Computed values

Compound	Space group	Case	Method	Remark	Result
the reaction HF* → F* + H* on Mo(110) precovered with 10.7 O per nm²	-	1.12 nm² cell	harmonic transition-state theory on RPBE//rev-vdW-DF2	the layer has a lower arrangement that the search missed	base-10 logarithm of the forward reaction rate constant in s⁻¹ at 200 °C 5.5; base-10 logarithm of the forward reaction rate constant in s⁻¹ at 300 °C 6.8; base-10 logarithm of the forward reaction rate constant in s⁻¹ at 400 °C 7.7; decadic logarithm of the reactive sticking coefficient at 300 °C in the absence of blocking by the layer -8.4
acetylacetone (enol) adsorbed on Si(100)-(2×1), with one H on each dimer atom	-	coverage 0.85 per nm², intact	rev-vdW-DF2//r²SCAN+rVV10	not checked against measurements; at best metastable, as a reacted form is lower in r2SCAN+rVV10	adsorption energy, negative when adsorption is favourable -0.35 eV
InGaZnO₄ (amorphous, low density, 4.75 g/cm³)	-	O atom (bonded to 1 In and 2 Zn; 2.53 Å from the defect) at interstitial H (charge +1; as a hydroxyl; nearest metals In at 2.6 Å, In at 2.6 Å, Zn at 3.7 Å, Zn at 3.7 Å and Zn at 3.8 Å)	LAK on r²SCAN geometries	such values missed their lab check; a learned potential made the glass	¹⁷O quadrupole coupling constant (C_Q) 4.33 MHz
bare Ru(0001)	-	reaction Ru(C6H6)(chd) → Ru(chd)* + C6H6* (Ru(C6H6)(chd) = (benzene)(1,3-cyclohexadiene)ruthenium) at a full inhibitor layer of bis(dimethylamino)dimethylsilane (bound by SiMe2(NMe2)2 → SiC6H17N2* + ½ H2; 1.9 per nm²), 1.57 nm² cell	optB88-vdW//r²SCAN+rVV10	not checked against measurements; the inhibitors move aside, over an unknown barrier	reaction energy from the separated reactants to the adsorbed products -0.71 eV
a 4-layer stack of InSe in AbbA BccB CbbC BaaB stacking	-	sites lettered from the bottom, anions in capitals	rev-vdW-DF2 with spin-orbit coupling	not checked against measurements	layer-projected weight of the conduction band minimum (CBM) on layer 1 from the bottom 22 %; layer-projected weight of the conduction band minimum (CBM) on layer 2 from the bottom 27 %; layer-projected weight of the conduction band minimum (CBM) on layer 3 from the bottom 26 %; layer-projected weight of the conduction band minimum (CBM) on layer 4 from the bottom 24 %
Hf substituting for one Al atom at a depth of 4.7 Å in Al-terminated θ-CuAl₂(001)	-	-	rev-vdW-DF2	this method missed its lab check on pure metals	substitutional formation energy E_form (Hf supplied by solid hafnium, Al removed to solid aluminum) -0.32 eV
clean RuAl(110) surface	-	surface Ru atom (bonded to 6 Al and 4 Ru, and to N of the adsorbate; level with the adsorbate-free surface's top heavy atom; one of 2 alike) beside intact adsorbed NH, adsorption density 1.00 nm⁻²	RPBE ΔSCF on r²SCAN+rVV10 geometries	its lab check passed, but had no case like this	ΔBE(Ru 3d5/2) vs. the substrate peak 0.34 eV
aqueous conversion of [Ni(C2O4)(OH)(H2O)3]⁻ (octahedral, triplet, ligand bound by 2 carboxyl O) to [Ni(C2O4)(OH)(H2O)4]⁻ (octahedral, triplet, ligand bound by 1 carboxyl O)	-	balanced by liquid water; ligand, in any protonation state: oxalate	LC-ωPBE-D3(BJ)/SMD//B3LYP-D4 with no outer waters	not checked against measurements	ΔG⦵ at 25 °C 43.0 kJ/mol
Sr-doped antipolar orthorhombic Pbca HfO₂ with 3.12% Sr on the cation sites and 1.56% charge-compensating O vacancies on the O sites	-	coherent with the (111) plane of the polar phase at +1% biaxial strain, in its own most stable orientation, one SQS supercell (Hf₃₁SrO₆₃)	PBEsol	not checked against measurements	energy relative to the polar o-phase (Pca2_1) film -11.6 meV per formula unit
amorphous SiO₂ containing one OH for every six silicon atoms (simulated as Si₃₆O₇₅H₆)	-	one CO2 molecule, lowest-energy site in one cell, centered 2.85 Å from the nearest atom of the pristine glass, shortest contact O–H 1.96 Å	rev-vdW-DF2 on r²SCAN+rVV10 geometries	not checked against measurements; the glass is a bond-switching model	incorporation energy relative to the isolated gas species (negative if bound) -0.39 eV
SiH₂(OH)-SiH₂F dissolved in water	-	unreacted, with the bond to be attacked shown as a dash	ωB97M-V/SMD//B3LYP-D4	-	Wiberg bond index of the Si–Si bond to the leaving group 0.95; charge of the central Si in Knizia's intrinsic atomic orbital scheme 0.85 e; IAO-derived partial atomic charge on the Si being displaced 0.91 e; HOMO energy level (E_HOMO) -10.181 eV; LUMO eigenvalue (state may have diffuse character) 0.688 eV
gas-phase reaction Al(N(CH3)2)2(acac) → Al(CH3C(O)CHC(CH2)O)(N(CH3)2) + HN(CH3)2	-	acac: acetylacetonate	optB88-vdW//PBE0-D3(BJ)	the same calculation in ωB97M-V missed its lab check on main-group barriers; the saddle lies below the separated products	ΔH‡ at 298 K for one step 109.3 kJ/mol
amorphous mixed oxide of indium, gallium and zinc in the atomic proportions 1:3:2	-	O atom (bonded to 1 In, 1 Ga and 1 Zn at 1.84 to 2.13 Å), defect-free, melt-quenched sample 1	LAK on r²SCAN geometries	such values missed their lab check; a learned potential made the glass	¹⁷O quadrupole coupling constant (C_Q) 3.15 MHz
bare W(110) surface	-	(cyclopentadienyl)tris(dimethylamido)hafnium adsorbed on a full inhibitor layer of trimethoxy(phenyl)silane (bound by SiPh(OMe)3 → SiC9H13O3* + ½ H2; 1.3 per nm²), less one molecule per cell,, A = 1.48 nm² per cell	rev-vdW-DF2//r²SCAN+rVV10	not checked against measurements	ΔE_ads for the molecularly adsorbed state (negative = stable) -1.41 eV
ordered Hf₀.₅Zr₀.₅O₂	P-1, No. 2	B dopant on a Zr site, alloy with an ordered atomic arrangement	DD-RSH-CAM	this method missed its lab check	highest stable charge state 3 e; minimum stable charge q_min -1 e
the gas-phase dissociative ionization e⁻ + Ta(NMe2)2 → Ta(NMe2) + NMe2⁺ + 2 e⁻	-	-	PBE0-D3(BJ)//ωB97X-D3(BJ)	not checked against measurements; a ground state's spin is unsure; the ion is taken intact, though it has a lower isomer	thermochemical threshold at 0 K 12.52 eV
SiO adsorbed on Al-terminated Al3Ta(110)	-	-	rev-vdW-DF2	-	smallest bond length between O of the adsorbate and Al of the surface 1.89 Å; smallest bond length between Si of the adsorbate and Al of the surface 2.50 Å; smallest bond length between Si of the adsorbate and Ta of the surface 2.81 Å; d(O–Si) in the adsorbate 1.80 Å
pseudomorphic Ge on Si(001)	-	model's 100 Ge atoms bonded to four Ge in the Ge in a stack	PBEsol on HSE06 geometries	atoms' shifts narrowly missed their lab check; one small model of the interface	average initial-state binding-energy shift ΔE_B of the Ge 2p level from its mean in the germanium interior 0.00 eV; min ΔE_B(Ge 2p, initial state) relative to the Ge interior mean 0.00 eV; max initial-state ΔE_B(Ge 2p) relative to the mean E_B inside the Ge 0.01 eV
rutile-type TiO₂ with 1 Si substituted for Ti per 8 formula units	-	(101) film coherently strained to IrO₂, space group P-1, ideal rutile axes	LDA	the same calculation in r2SCAN+rVV10 missed its lab check; r2SCAN+rVV10 missed a lab check of how strain shifts anatase's soft mode; undoped rutile TiO2 comes out much too soft	frequency of the soft mode polarized along a 159 cm⁻¹; soft-mode frequency (E ∥ b) 159 cm⁻¹; soft phonon frequency for polarization along c 122 cm⁻¹; relative contribution of the soft mode to the lattice dielectric constant along a 0.38; relative contribution of the soft mode to the lattice dielectric constant along b 0.20; soft-mode share of the c-axis lattice permittivity 0.42
beta-Si3N4	P63/m	vanadium (V, which isn't a vacancy) on Si's site, net spin 0 μB at charge +1 and 1 μB at charge 0	HISS	-	ΔQ (+1/0) 0.79 amu^½ Å; ΔR_max between charge states +1 and 0 0.07 Å
α-cristobalite SiO₂(101) with a single-silanol density of 4.9 nm⁻²	-	band of the Si-O stretch of OH bonded to Si (mixed with the torsion of OH bonded to Si; motion of the slab's own bonds; 2 modes per cell) at the reacting site after the step O-H* + Hf(NEtMe)4 → O-Hf(NEtMe)3* + HNEtMe, in-plane cell area of 1.6 nm²	rev-vdW-DF2	the product may have lower forms	mean length of the bonds involved in the stretch 1.618 Å
rutile TiO₂ with 2 Ti replaced by Bi and 1 oxygen vacancy in a supercell of 16 formula units	-	energetically most favorable arrangement found, stress-free monoclinic cell (Cm), referred to ideal rutile axes with a ≤ b	LDA	not checked against measurements; the rutile cell can't hold a distortion that may lower it; undoped rutile TiO2 comes out much too soft; includes local shifts around the defects	mean polar off-centring of titanium along the a axis 0.018 Å; avg. Ti polar shift ∥ b 0.018 Å; average polar displacement of Ti along c 0.013 Å
Al(Zr) substitutional point defect at the 180° domain wall with (010) wall plane in FE orthorhombic Pca2_1 ZrO₂	-	tetragonal mode preserved across the wall, polar layers in registry, charge state -1, defect at (0, 0, 0) in the nonpolar parent cell, one defect per 54 Å² of wall, wall motion with O remaining inside its cation tetrahedron	PBEsol on r²SCAN+rVV10 geometries	not checked against measurements	activation energy for motion of an equal area of pristine domain wall 0.098 eV
H-terminated Ge(001)-(2×1) except at the reaction site	-	reaction Cl* + H* → HCl(g) (recombinative desorption) at the two atoms of one dimer (Ge-Cl and Ge-H), A = 2.56 nm² per surface cell	r²SCAN+rVV10	not checked against measurements	energy of reaction to the separated products 2.12 eV